First-principles data

- Hf5Mo3O19 [P-1]: HSE theoretical E$_g$ 3.16 eV
- iridium(IV) oxide (IrO$_2$) [P4$_2$/mnm]: r²SCAN formation energy per atom -0.95 eV per atom [experiment: formation enthalpy -57.4 kcal/mol (298 K)]
- Mo$_2$Ru$_5$Zn$_3$ [Cmcm]: r²SCAN V/N 14.0 Å^3/atom
- La$_3$Mo$_2$N$_6$ [I4/mmm], (101) surface: r²SCAN surface energy σ 1.19 J/m^2